DFT results

- wurtzite gallium nitride [P6₃mc, no. 186], N_Ga, charge +3, spin 1/2, about Cs symmetry, nucleus: Ga with 4 N at 1.94 to 1.96 Å, 3.49 Å from the atom with the most spin: r²SCAN on HSE06 geometries (remark: the isotropic part lacks core polarization; in a test radical the isotropic part was over 25% off the all-electron value) ⁶⁹Ga isotropic hyperfine coupling -11.2 MHz, dipolar hyperfine coupling T(⁶⁹Ga) (A∥ = A_iso + 2T) 0.56 MHz
- beta-gallium(III) oxide, Fe_Ga-Hᵢ complex, charge +1, spin 5/2, on the Ga site with 6 O at a mean 2.00 Å, about Cs symmetry, nucleus: Ga with 6 O at 1.93 to 2.08 Å, 3.06 Å from the atom with the most spin, mean of 2 alike: PBEsol on HSE06 geometries (remark: the isotropic part lacks core polarization) ⁶⁹Ga isotropic hyperfine coupling 7.30 MHz, dipolar hyperfine coupling T(⁶⁹Ga) (A∥ = A_iso + 2T) 0.80 MHz
- monoclinic InGaZnO₄ (IGZO) [P2/m, no. 10], Mn_Ga, Ga and Zn ordered in rows, charge 0, spin 2, about Cs symmetry, nucleus: Ga with 5 O at 1.90 to 2.08 Å, 3.03 Å from the atom with the most spin: r²SCAN on HSE06 geometries (remark: the isotropic part lacks core polarization; in a test radical the isotropic part was over 25% off the all-electron value) ⁶⁹Ga isotropic hyperfine coupling 19.8 MHz, dipolar hyperfine coupling T(⁶⁹Ga) (A∥ = A_iso + 2T) 0.98 MHz
- zinc-blende GaAs [F-43m], vacancy of As next to a vacancy of Ga, charge -1, spin 1/2, about Cs symmetry, nucleus: Ga with 3 As at 2.40 to 2.41 Å, 4.24 Å from the atom with the most spin, mean of 2 alike: HSE06 (remark: this charge is never the stable one; the isotropic part lacks core polarization) ⁶⁹Ga isotropic hyperfine coupling 20.6 MHz, dipolar hyperfine coupling T(⁶⁹Ga) (A∥ = A_iso + 2T) 13.0 MHz